Compound & Method & Length of the newly formed Ge–C bond in the first product [angstrom] & Mayer bond order of the first product's new germanium–carbon bond & Hirshfeld partial charge on the Ge atom of the first product [e] & Newly formed Al–H bond distance in product 2 [angstrom] & Mayer bond order (MBO) of the newly formed Al–H bond in the second product & Hirshfeld charge on Al in the second product [e] \\
\hline
ligand-exchange pathway from GeH(CH$_{3}$)$_{3}$ + Al(CH$_{3}$)$_{3}$ to Ge(CH$_{3}$)$_{4}$ + AlH(CH$_{3}$)$_{2}$ in the gas phase & ωB97X-D3(BJ) & 1.95 & 1.05 & 0.40 & 1.59 & 0.94 & 0.55 \\